Simulation summary

AsS2Sc4Si (P2/m, no. 10) by r2SCAN meta-GGA → reflectance (450 nm) 35 %, reflectance (550 nm) 40 %, reflectance (633 nm) 40 %, reflectance (650 nm) 40 %
AuRbSe2 (P4/mbm, no. 127) by r2SCAN+rVV10 → mean Bader basin volume (Rb) 26.3 Å³, mean Bader basin volume (Au) 25.3 Å³, mean Bader basin volume (Se) 31.9 Å³
GaIn5S6 (P2_1/m, no. 11) by r2SCAN + SOC → valence spin splitting 0.00 meV, valence spin splitting coefficient α 0.00 eV Å, conduction spin splitting 0.00 meV, conduction spin splitting coefficient α 0.00 eV Å
In3LaMg2 (P6_3/mmc, no. 194) by r2SCAN meta-GGA → resistivity times mean free path along worst axis 21.2 ×10⁻¹⁶ Ω m²